Computed values

fluorinated (001)-oriented m-HfO2 slab with 7.6 bridge-bonded F atoms per nm², Cl atom (bonded to Zr, and to Hf of the surface; one of 2 alike) of intact adsorbed ZrCl4, areal coverage of 0.95 per square nanometer
functional: r2SCAN+rVV10
remark: one of several forms of this termination; the surface is metastable, as it has a lower form
bond length Cl-Zr: 2.53 Å
bond length Cl-Hf (to the surface): 2.62 Å
height above the adsorbate-free surface's top heavy atom: 1.4 Å